Simulation summary

Formula & Space group & System & Functional & Remark & Result \\
\hline
4H-SiC & P63mc & interstitial Fe, net spin 2 μB at charge +2 and 3 μB at charge +1, in a metastable form at charge +2 & HSE06 + one-dimensional multiphonon theory & a lower electronic state was found; such values missed their lab check badly, and real capture can be far faster & direct multiphonon hole capture cross-section at 300 K, charge state +1 6e-18 cm²; direct multiphonon hole capture cross-section at 150 K, charge state +1 1.1e-18 cm²; direct multiphonon hole capture cross-section at 450 K, charge state +1 1.2e-17 cm²; nonradiative hole capture coefficient at 300 K, direct multiphonon emission, for a centre initially in charge state +1 5.5e-11 cm³/s; E$_a$ of the hole-capture cross-section σ$_p$(T) around 300 K (initial charge state q = +1) 0.05 eV \\
wurtzite gallium nitride & P6$_3$mc & point defect Pt$_{i}$, total spin moment of 1 μB in the +1 charge state and 0 μB in the 0 charge state & r²SCAN + one-dimensional multiphonon theory with HSE06 coupling & from an extrapolated curve; such values missed their lab check badly, and real capture can be far faster & direct multiphonon hole capture cross-section at 300 K, charge state 0 1.4e-16 cm² \\
monoclinic hafnium oxide & P2$_1$/c & point defect P$_{Hf}$, total spin moment of 1 μB in the 0 charge state and 0 μB in the -1 charge state & HISS + one-dimensional multiphonon theory with HSE06 coupling & one charge is never the lowest (negative U); such values missed their lab check badly, and real capture can be far faster & direct nonradiative multiphonon electron capture cross section at T = 300 K, initial charge state 0 1.5e-19 cm² \\
quartz (silica) & P3$_2$21 & point defect Y$_{Si}$, total spin moment of 2 μB in the +1 charge state and 1 μB in the 0 charge state & HISS + one-dimensional multiphonon theory with HSE06 coupling & it has rearranged away from the named sites; the same atoms are lower as another defect; other routes probably dominate; such values missed their lab check badly, and real capture can be far faster & direct multiphonon hole capture cross-section at 300 K, charge state 0 1.4e-15 cm² \\
m-zirconia & - & point defect Os$_{Zr}$, total spin moment of 3 μB in the +1 charge state and 2 μB in the 0 charge state & HISS + one-dimensional multiphonon theory with HSE06 coupling & from an extrapolated curve; other routes probably dominate; such values missed their lab check badly, and real capture can be far faster & direct nonradiative multiphonon electron capture cross section at T = 300 K, initial charge state +1 5.9e-24 cm² \\
IGZO & P2/m & Sn$_{Ga}$–V$_{O}$ center, ordered cation arrangement, at the O site with 2 Ga and 2 Zn nearest neighbours, mean distance 1.99 Å, net magnetization 0 μB in charge state +3 and 1 μB in charge state +2, metastable structure in charge state +3 & DD-r²SCAN + one-dimensional multiphonon theory with HSE06 coupling & one charge is never the lowest (negative U); the pair isn't bound at some charges; other routes probably dominate; the repulsion is overstated; such values missed their lab check badly, and real capture can be far faster & direct multiphonon hole capture cross-section at 300 K, charge state +2 5e-23 cm² \\
β-silicon nitride & - & point defect Sb$_{N}$, nitrogen site having 3 silicon neighbours, mean distance 1.74 Å, excess of spin-up over spin-down worth 0 μB at charge -2 and 1 μB at charge -3 & HSE06 + one-dimensional multiphonon theory & it has rearranged away from the named sites; one charge is never the lowest (negative U); the repulsion is overstated; depends on where the coupling is taken; such values missed their lab check badly, and real capture can be far faster & direct nonradiative multiphonon electron capture cross section at T = 300 K, initial charge state -2 7.6e-20 cm²; direct nonradiative multiphonon electron capture cross section at T = 150 K, initial charge state -2 1.9e-21 cm²; direct nonradiative multiphonon electron capture cross section at T = 450 K, initial charge state -2 4.2e-19 cm²; electron trapping coefficient at 300 K via direct multiphonon emission, trap charge state -2 prior to capture 1e-12 cm³/s; activation energy of the electron capture cross-section near 300 K, charge state -2 0.12 eV \\
wurtzite aluminum nitride & - & point defect H$_{i}$, total magnetic moment 0 μB for q = +1 and 1 μB for q = 0, metastable configuration at q = 0 & DD-r²SCAN + one-dimensional multiphonon theory with HSE06 coupling & one charge is never the lowest (negative U); from an extrapolated curve; near or past the s-wave limit, so it only shows fast capture; such values missed their lab check badly, and real capture can be far faster & direct nonradiative multiphonon electron capture cross section at T = 300 K, initial charge state +1 1.2e-12 cm² \\
sapphire (alumina) & - & point defect Se$_{O}$, total magnetic moment 1 μB for q = +3 and 0 μB for q = +2, metastable configuration at q = +3 & HSE06 + one-dimensional multiphonon theory & one charge is never the lowest (negative U); the repulsion is overstated; such values missed their lab check badly, and real capture can be far faster & direct multiphonon hole capture cross-section at 300 K, charge state +2 8.8e-20 cm²; direct multiphonon hole capture cross-section at 150 K, charge state +2 2.5e-21 cm²; direct multiphonon hole capture cross-section at 450 K, charge state +2 4.3e-19 cm²; nonradiative hole capture coefficient at 300 K, direct multiphonon emission, for a centre initially in charge state +2 7e-13 cm³/s; E$_a$ of the hole-capture cross-section σ$_p$(T) around 300 K (initial charge state q = +2) 0.11 eV \\
β-Ga2O3 & C2/m & N on O's site, on the O site with 3 Ga neighbours at a mean 1.87 Å, net spin 1 μB at charge 0 and 0 μB at charge -1, in a metastable form at charge -1 & HISS + one-dimensional multiphonon theory with HSE06 coupling & other routes probably dominate; such values missed their lab check badly, and real capture can be far faster & direct nonradiative multiphonon electron capture cross section at T = 300 K, initial charge state 0 2.4e-18 cm² \\
rock salt magnesium oxide & - & point defect P$_{O}$, total spin moment of 0 μB in the +5 charge state and 1 μB in the +4 charge state & HSE06 + one-dimensional multiphonon theory & it has rearranged away from the named sites; one charge is never the lowest (negative U); an unsure charge correction; the carrier changes its orbital on the way; one vibration describes it poorly; from an extrapolated curve; other routes probably dominate; depends on where the coupling is taken; such values missed their lab check badly, and real capture can be far faster & direct nonradiative multiphonon electron capture cross section at T = 300 K, initial charge state +5 1.3e-21 cm²; direct nonradiative multiphonon electron capture cross section at T = 150 K, initial charge state +5 9.2e-22 cm²; direct nonradiative multiphonon electron capture cross section at T = 450 K, initial charge state +5 5.1e-21 cm²; electron trapping coefficient at 300 K via direct multiphonon emission, trap charge state +5 prior to capture 2.6e-14 cm³/s; activation energy of the electron capture cross-section near 300 K, charge state +5 0.06 eV \\
diamond-cubic germanium & - & point defect Ir$_{Ge}$, total spin moment of 0 μB in the +1 charge state and 1 μB in the 0 charge state & HISS + one-dimensional multiphonon theory with HSE06 coupling & the carrier changes its orbital on the way; from an extrapolated curve; other routes probably dominate; such values missed their lab check badly, and real capture can be far faster & direct nonradiative multiphonon electron capture cross section at T = 300 K, initial charge state +1 1e-22 cm² \\
diamond cubic silicon & - & point defect Cr$_{Si}$, total spin moment of 2 μB in the 0 charge state and 3 μB in the -1 charge state & DD-r²SCAN + one-dimensional multiphonon theory with HSE06 coupling & may be a broken-symmetry spin state; from an extrapolated curve; such values missed their lab check badly, and real capture can be far faster & direct nonradiative multiphonon electron capture cross section at T = 300 K, initial charge state 0 1.4e-15 cm² \\